Simulation summary

PET-OMat-S (machine-learned potential) gives the (11-20) surface plane of ScSe2Y (R3m) (3.8 Å thin film) a surface energy σ of 0.72 J/m². r2SCAN gives the (010) surface plane of AsLiSr (Pnma) (11.2 Å thin film) a surface energy σ of 0.74 J/m². PBEsol predicts that the (100) surface plane of Ag2In3 (C2/m) (9.0 Å thin film) has a surface energy σ of 0.46 J/m². PBEsol gives the (110) surface plane of Al3CuPd4 (P4/mmm) (6.4 Å thin film) a surface energy σ of 1.48 J/m².